First-principles data

Zr2Hf4CS5 in Cm, monoclinic
functional: DFT-r2SCAN
⟨d⟩ from the S site to its 6 NNs: 2.653 angstrom